Q: What does hybrid DFT (HSE06) give for GaAl4P3Se3 in Pmm2?
A: The mean Al–neighbor distance (4 nearest neighbors) is 2.388 Å.

Q: What does DFT (r2SCAN) give for Ca2AlSn3Ge4 in Cm?
A: The mean Al–neighbor distance (4 nearest neighbors) is 2.677 Å and the mean Sn–neighbor distance (4 nearest neighbors) is 2.775 Å.

Q: What does hybrid DFT (HSE06) give for InAl3P3Sb in Pmm2?
A: The mean Al–neighbor distance (4 nearest neighbors) is 2.469 Å.

Task: estimate the DFT (r2SCAN) result for In5AlSbAs5 in P1.
Answer: mean Al–neighbor distance (4 nearest neighbors) 2.573 Å